Q: What does r2SCAN give for Ti3Co2Ag (space group P4/mmm)?
A: The N(EF) is 0.63 per eV per atom.

Task: estimate the r2SCAN result for YIrO5 (space group C2/c).
Answer: N(EF) 0.43 per eV per atom